First-principles data

ZnLiRbO₂ (C2/m), (100) surface, film thickness 14.3 Å by r2SCAN+D4 → ionization potential 2.84 eV
Cd₂KCsP₂ (P3̄m1), (112̄0) surface, film thickness 6.6 Å by HLE17 → ionization potential 4.41 eV